Calculated properties

## TlCr5S8 (space group C2/m), neutral S vacancy (site 2 of 4), 28-atom cell, from the pure elements
MACE-MPA-0 (machine-learned potential) results
remark: not the ground state
formation energy: 2.63 eV